CuRhCoNb in No. 216; DFT-r2SCAN; unscreened plasma energy of free electrons 3.92 eV; lowest plasmon 14.80 eV; sunlight absorbed by an opaque piece 41 %; daylight through a 10 nm film 16 %; mean interband ε2 from 800 to 2500 nm 36
InMn2O5 in No. 55; r2SCAN+U; bulk modulus 159 GPa
FePd5Cu4 in P4/mmm; DFT-r2SCAN; colour CIELAB (L*) 83; colour CIELAB (a*) 1; colour CIELAB (b*) 4; colour CIELAB (C*) 4
Mg4AgZn in I422; DFT-r2SCAN; absorption of a small sphere in water (400 to 700 nm) 8.9 μm²/μm³; absorption of a small sphere in water (700 to 1350 nm) 1.4 μm²/μm³
MoNaRb2F6 in No. 225; r2SCAN+U; mean Bader charge (Rb) 0.91 e; mean Bader charge (Na) 0.90 e; mean Bader charge (Mo) 2.14 e; mean Bader charge (F) -0.81 e
Cr2AlTlO8 in No. 12; DFT-r2SCAN; electron mass (at 17° from c) 2.6 m_e; electron mass (at 17° from the normal to the bc plane) 3.7 m_e; electron mass (along b) 4.2 m_e
Ba2CrH7 in C2/c; DFT-r2SCAN; electron effective mass 8.50 m_e
ReBaH9 in No. 194; DFT-r2SCAN; bulk over shear modulus 1.81; longitudinal sound speed 3.49 km/s; transverse sound speed 1.97 km/s; mean sound speed 2.19 km/s; Debye temperature 299 K; minimum lattice thermal conductivity 0.87 W/(m K)
GaCo2Nb2 in No. 127; DFT-r2SCAN; permittivity at 633 nm (ε1) 9.4; permittivity at 633 nm (ε2) 35
Ir2RhLa4 in No. 12; DFT-r2SCAN; unscreened plasma energy of free electrons 3.47 eV; least unscreened plasma energy over polarisations 3.28 eV; lowest plasmon 11.02 eV; sunlight absorbed by an opaque piece 50 %; daylight through a 10 nm film 30 %; width of hyperbolic range 0.00 eV
Ni3FeMo2 in No. 194; DFT-r2SCAN; interband ε2 (0.5 eV) 64; interband ε2 (0.75 eV) 62; interband ε2 (1 eV) 52; interband ε2 (1.25 eV) 54; interband ε2 (1.5 eV) 50; interband ε2 (2 eV) 36
Fe2InI8 in Cm; r2SCAN+U+rVV10; nearest neighbours (Fe–I) 2.50 Å; nearest neighbours (In–I) 2.86 Å